crystal; symmetry; system; functional; result
(100)-oriented CoRuSc4 surface; I422; 15.6 Å thick layer; DFT-HSE06; calculated bandgap energy 0.00 eV
InSb2Se; P-1; (100) surface, 8.0 Å film; DFT-PBEsol; E_vac − E_VBM 4.94 eV